DFT results

formula; space group; system; theory; remark; result
Al₈SnO₁₄ (aluminum tin oxide); Pmc2₁; -; DFT (r2SCAN); -; volume 12.0 Å³ per atom
TaNi₂Te₃ (tantalum nickel telluride); P2₁/m; -; r2SCAN+rVV10; -; net moment 0.00 μB per atom
Sc6Sb5Te; C2/m; interstitial Be; r2SCAN+rVV10; sensitive to the k-mesh; binding energy of one added Be atom -1.31 eV
Ta2Ni3Rh3; Pmmm; (112) surface; DFT (r2SCAN); -; adsorption energy of F by r2SCAN -1.501 eV
BaMg₂Sb₂ (barium magnesium antimonide); P-3m1; (10-12) surface plane; DFT (r2SCAN); -; surface energy 0.57 J/m²
LaSb; P4/mmm; (101) surface; r2SCAN+rVV10; -; work function 3.69 eV
Sc₇In₈RuF₄₈ (scandium indium ruthenium fluoride); R-3; -; hybrid DFT (HSE06); -; calculated band gap 2.91 eV
NbIrB₃ (niobium iridium boride); Cmcm; -; DFT (r2SCAN); -; net moment 0.00 μB per atom